| Crystal | Case | Theory | Remark | (+1/-1) charge transition level above the VBM of orthorhombic HfO2 [eV] | Adiabatic (+1/-1) trap level below the orthorhombic HfO2 conduction band [eV] | Thermodynamic transition level ε(+1/-1) relative to the valence band maximum of amorphous SiO2 [eV] | CTL (+1/-1) depth below the a-SiO2 CBM [eV] |
|---|---|---|---|---|---|---|---|
| interstitial H near the interface of orthorhombic HfO2(100) on amorphous SiO2 | 1.8 Å into the amorphous SiO2 from interface 1, bonded to 1 O at charge +1, bonded to 1 Si at charge -1 | HSE06 | one site in one model; this method missed its lab check | 3.71 | 2.32 | 4.24 | 3.23 |